Computed values

formula & space group & case & theory & remark & result \\
\hline
NbWCN & I41md & - & HSE06 & - & density of states within about 0.2 eV of the Fermi energy 0.373 states/eV per atom \\
AgAuSn & I4mm & - & r²SCAN & - & density of states within about 0.2 eV of the Fermi energy 0.281 states/eV per atom; Fermi-surface average of v$_{F}$ 10.88 10⁵ m/s; Drude plasma energy ħω_p averaged over directions 6.998 eV; free-carrier plasma energy in the ab plane 7.515 eV; c-axis Drude plasma frequency 5.827 eV; ρ × λ (directional average) 12.06 10⁻¹⁶ Ω m² \\
niobium molybdenum silicide (NbMo$_{4}$Si) & Amm2 & - & BEEF-vdW & - & density of states within about 0.2 eV of the Fermi energy 0.855 states/eV per atom \\
ScY$_{3}$Ag$_{2}$ intermetallic & P4/mmm & - & PBEsol & - & density of states within about 0.2 eV of the Fermi energy 1.003 states/eV per atom; polycrystalline shear modulus in the Voigt-Reuss-Hill approximation 29.92 GPa; polycrystalline Young's modulus (Hill) 77.33 GPa; elastic stiffness c11 97.44 GPa; elastic stiffness c12 44.97 GPa; elastic stiffness c13 48.99 GPa \\
Sn$_{2}$GeSi & C2 & +1.2% uniaxial deformation along [100] & PBEsol & - & density of states within about 0.2 eV of the Fermi energy 0.023 states/eV per atom; E(ε) − E(0) 1.086 meV atom⁻¹; σ (uniaxial, tension positive) 1.042 GPa \\
La$_{4}$GeP & P4/mmm & - & HSE06 & - & density of states within about 0.2 eV of the Fermi energy 0.545 states/eV per atom \\
RuRhAl intermetallic & Cmcm & - & LDA & - & density of states within about 0.2 eV of the Fermi energy 1.031 states/eV per atom \\
ZrAu3 & I4/mmm & - & PBEsol+SOC & - & density of states within about 0.2 eV of the Fermi energy 0.563 states/eV per atom; Fermi-surface average of v$_{F}$ 5.072 10⁵ m/s \\
TiFe$_{3}$Al$_{2}$ intermetallic & P4/mmm & - & PBEsol & - & density of states within about 0.2 eV of the Fermi energy 0.971 states/eV per atom; spin polarization near the Fermi level -55.01 %; maximum spin magnetic moment on a single atom 0.949 Bohr magnetons \\
NiPtAl$_{2}$ intermetallic & Fm-3m & - & rSCAN & - & density of states within about 0.2 eV of the Fermi energy 0.370 states/eV per atom; Fermi-surface average of v$_{F}$ 8.312 10⁵ m/s \\
tantalum titanium molybdenum phosphide (TaTiMo$_{2}$P$_{4}$) & Amm2 & - & BEEF-vdW & - & density of states within about 0.2 eV of the Fermi energy 0.375 states/eV per atom \\
HfMo$_{2}$Si$_{2}$C$_{5}$ & R3m & - & PBEsol & doubtful: the average over energy may be far from the value at the Fermi level itself, and can even change the other way & density of states within about 0.2 eV of the Fermi energy 0.386 states/eV per atom \\